{"formula": "monoclinic ordered PtGe₀.₂₅Si₀.₇₅", "sg": "Pm", "xc": "DFT-PBEsol", "density of states within about 0.4 eV of the Fermi level [states/eV per atom]": 0.262}
{"formula": "cubic Laves phase Zn₂Zr", "xc": "DFT-PBE", "remark": "doubtful", "density of states within about 0.4 eV of the Fermi level [states/eV per atom]": 0.967}
{"formula": "ScAlSTe2", "case": "sheet", "xc": "DFT-PBEsol", "density of states within about 0.4 eV of the Fermi level [states/eV per atom]": 0.216}
{"formula": "manganese aluminum boride MAB phase", "case": "Cu-for-Mn substitution (CuMn), 1 in 10", "xc": "DFT-PBEsol", "density of states within about 0.4 eV of the Fermi level [states/eV per atom]": 0.493, "spin polarisation near the Fermi level [%]": 13.73, "net spin moment of the cell [μB]": 2.204, "largest spin moment on one atom [μB]": 0.504}
{"formula": "Mg10CdPb", "sg": "P-62m", "xc": "DFT (LDA)", "density of states within about 0.4 eV of the Fermi level [states/eV per atom]": 0.380}
{"formula": "trigonal CN₂Ti₃", "sg": "P3̄m1", "case": "Hf-for-Ti substitution (HfTi) (next to 3 C and 3 N), 1 in 12", "xc": "DFT (LDA)", "density of states within about 0.4 eV of the Fermi level [states/eV per atom]": 0.362}
{"formula": "B27 titanium monosilicide", "xc": "r2SCAN+SOC", "remark": "doubtful: the average over energy may be far from the value at the Fermi level itself, and can even change the other way", "density of states within about 0.4 eV of the Fermi level [states/eV per atom]": 0.379}
{"formula": "trigonal Ge₃Si₂Sn", "sg": "P3m1", "xc": "PW91", "density of states within about 0.4 eV of the Fermi level [states/eV per atom]": 0.081}
{"formula": "GeSiCSn", "sg": "P3m1", "case": "Sb substituting for Sn, 1 in 9", "xc": "DFT-PBEsol", "density of states within about 0.4 eV of the Fermi level [states/eV per atom]": 0.145}
{"formula": "Nb3Au", "sg": "Pm-3n", "case": "Li substituting for Au, 1 in 8", "xc": "DFT-PBE", "density of states within about 0.4 eV of the Fermi level [states/eV per atom]": 1.135}
{"formula": "tetragonal copper dialuminide", "sg": "I4/mmm", "xc": "rev-vdW-DF2", "density of states within about 0.4 eV of the Fermi level [states/eV per atom]": 0.345}
{"formula": "ThCr2Si2-type LaCo2P2", "sg": "I4/mmm", "case": "Cl substituting for P, 25% Cl", "xc": "DFT-PBEsol", "density of states within about 0.4 eV of the Fermi level [states/eV per atom]": 0.822}